Calculated properties

We ran band alignment in G0W0 (on r²SCAN's bands) on the (110) face of half-Heusler ScPtSb (F-43m, cubic) (atoms: as cut, against: CdTe) and found that its barrier for electrons from CdTe by G0W0 is 0.83 eV, its barrier for holes from CdTe by G0W0 is -1.83 eV and its limiting barrier from CdTe by G0W0 is -1.83 eV.